Calculated properties

A surface O atom (bonded to Ti, and to Ti of the adsorbate; level with the adsorbate-free surface's top heavy atom; one of 2 alike) beside the adsorbed product of the step (O)2TiCl2* + H2O → (O)2TiCl(OH)* + HCl (earlier: TiCl4 binds at O-H and loses Cl as HCl, then the grafted group loses Cl as HCl to another O-H) on hydroxylated anatase TiO2(001) surface (4.7 terminal OH/nm²) (coverage = 0.78/nm2) was studied in PBEsol ΔSCF on r2SCAN+rVV10 geometries (remark: its lab check passed, but had no case like this; the real surface's full reconstruction is left out; the product may have lower forms), where its core-level O 1s binding energy (from the vacuum level of the adsorbate-free surface, calibrated to one measured line) equals 536.01 eV and its core-level O 1s binding-energy shift (relative to the substrate's own line) equals 0.32 eV.
Mo solute atom in the Σ9 (221)/[1-10] symmetric tilt GB of face-centred cubic Rh (on the Rh site under the strongest compression, 1 solute/0.87 nm²) was studied in DFT-r2SCAN (remark: this method missed its lab check), where its segregation energy from a substitutional site in bulk Rh (negative if bound) equals 0.05 eV.
Within HSE06 ΔSCF on r2SCAN+rVV10 geometries, an S atom (bonded to 2 H, and to Hf of the surface; donating an H bond to O) of intact adsorbed H2S on aminated m-HfO2(001) (3.8 μ-NH2 nm⁻², 3.8 μ-OH nm⁻²) (coverage = 0.95/nm2) (remark: not checked against measurements; the surface is metastable, as it has a lower form) is found to have a core-level S 2p3/2 binding-energy shift (relative to S bonded to 2 H in gaseous H2S) of -1.69 eV.
Within RPBE//r2SCAN+rVV10, the etch step (*Ge)(*GeH)2GeH + HF(g) + H2O(g) → (*GeH)2GeHF + *GeH + H2O(g) (HF breaking the Ge-Ge back bond, with H2O as the proton's relay) on H-terminated Ge(110) (one H per surface Ge atom) (in-plane cell area of 1.36 nm²) (remark: not checked against measurements) is found to have a co-adsorption energy of both molecules before reaction (negative if bound) of -0.27 eV, a reaction energy (from the separated reactants to the separated products) of 0.35 eV, a reaction energy (from the separated reactants to the adsorbed products, before desorption) of 0.75 eV and a desorption energy of the gaseous product of -0.41 eV.
Within RPBE on r2SCAN geometries, Bi on Nb's site in NbSi2 in P6222 (remark: not checked against measurements) is found to have a solution energy (against bulk Bi and bulk Nb) of 6.19 eV.
Within rev-vdW-DF2 on r2SCAN+rVV10 geometries, the reaction Si-C + CH3OH → Si-OCH3 + H-C of one molecule with one Si-C bond in amorphous SiBCN containing 8 atomic percent hydrogen (modeled as Si28B24N54C8H10) (one bond chosen as representative, 1.9 Å long, coordination 2 N + 2 C at the attacked Si and 2 B + 2 Si at the leaving C, angles to the bond at that C 95°, 115°, 130°) (remark: the same calculation in r2SCAN+rVV10 missed its lab check on reaction energies; the glass is a bond-switching model; other bonds change too; this glass's gap and easiest reactions may be those of defects; the attacked bond doesn't fully break) is found to have a reaction energy (from the free gas and the empty glass, negative if favourable) of 2.42 eV.
diffusion of the interstitial F along the Σ5 (310)[001] symmetric tilt grain boundary in θ-CuAl2 was studied in RPBE (remark: not checked against measurements), where its segregation energy from the same defect in bulk CuAl2 (negative if bound) equals -0.06 eV.
Within r2SCAN+rVV10, the reaction Zr* + 2 Al(C2H5)3(g) → [2 Al in Zr's place, with 2 C2H5 adsorbed]* + Zr(C2H5)4(g) at a top Zr atom (originally bonded to 6 O) on bare monoclinic ZrO2(-111) (1.33 nm² cell) (remark: not checked against measurements; a state may be metastable) is found to have a reaction energy of the conversion of -0.82 eV.
Within DD-RSH-CAM, a Pt interstitial in cubic La2O3 in #206 (remark: a lower state may be missing; spin-orbit coupling matters here, and is left out; less sure for a partly filled d or f shell; r2SCAN misplaces the host's 4f levels; the host's gap may be too wide; this method missed its lab check) is found to have a transition level above valence band (+4/+2) of 2.34 eV, a transition level below conduction band (+4/+2) of 3.88 eV, a transition level above valence band (+2/0) of 3.08 eV and a transition level below conduction band (+2/0) of 3.13 eV.
Within r2SCAN+rVV10, wurtzite GaN with Zn on 16.7% of the cation sites and Ti on 16.7% of the cation sites ((0001) film at -2% biaxial strain, one quasi-random Ga32Zn8Ti8N48 cell, lowest unconstrained path found for polarization reversal in 48 formula units) is found to have a volume per cation site (at the transition state) of 22.98 Å³, a c/a ratio (at the transition state) of 1.706 and a calculated band gap (at the transition state) of 1.4 eV.
A pair made of S incorporated on the O sublattice and N incorporated on the O sublattice in ZnO (charge -1, C1 symmetry, local vibrational mode: the 2nd highest of 4) was studied in DFT-r2SCAN (remark: its lab check passed, but had no case like this), where its harmonic wavenumber equals 642 cm-1 and its harmonic wavenumber (¹⁵N in place of ¹⁴N at the defect's N) equals 624 cm-1.
Within DFT-HSE06, H_i near the Al2O3/Al0.25Ga0.75N(0001) interface (4.8 Å from interface 1 into the amorphous Al2O3, Ga-polar (0001) Al0.25Ga0.75N/Al2O3, 1 O neighbours in charge state +1, 1 Al in charge state -1, Fermi level at the valence-band maximum of Al0.25Ga0.75N, referenced to H2 molecules) (remark: one site in one model; not checked against measurements) is found to have a formation energy (charge +1) of -2.71 eV and a formation energy (charge -1) of 3.82 eV.